A Si dangling bond (backed by two Si and one Ge, a model of the Pb1 centre) near the interface of SiO2 on pseudomorphic Si0.5Ge0.5(001) with the in-plane lattice constant of Si (1.0 Å into the Si0.5Ge0.5 from interface 1, total charge 0, reaction: Si• + HCl → Si-Cl + H) was studied in HISS (remark: one path at one site in one model; not checked against measurements), where its reaction energy, ΔE equals 1.23 eV.
Within LC-ωPBE, an O vacancy in the near-interface region of SiO2 on polar-face 4H-SiC (5.2 Å into the amorphous SiO2 from interface 1, the Si face, (0001), of 4H-SiC against SiO2, total charge 0, reaction: Si-Si + a free H atom → Si• + H-Si, or a bridge of H) (remark: one path at one site in one model; not checked against measurements) is found to have a reaction energy, ΔE of -2.11 eV.
Within r2SCAN+rVV10, near-interface Ge dangling bond (back bonds: 2 Ge, 1 O) in GeO2 on Ge(001) (0.9 Å into the Ge from interface 1, total charge 0, reaction: Ge• + HF → Ge-F + H) (remark: one path at one site in one model; an end point may not be fully relaxed; the path dips below its start; the path dips below its end; not checked against measurements) is found to have a reaction energy, ΔE of 1.40 eV.
Within r2SCAN, a Ga DB backed by three N atoms near the interface of SiO2 with the polar faces of Al0.25Ga0.75N (0.6 Å into the Al0.25Ga0.75N from interface 1, the metal face, (0001), of Al0.25Ga0.75N against SiO2, total charge 0, reaction: among the atoms of Ga• + H2O, a step that breaks Ga-O and O-H and forms Al-O, Ga-H, Ga-O and Ga-O) (remark: one path at one site in one model; may include a change elsewhere in the stack; the reactants have a lower arrangement; the products have a lower arrangement; not checked against measurements) is found to have a reaction energy, ΔE of 1.54 eV.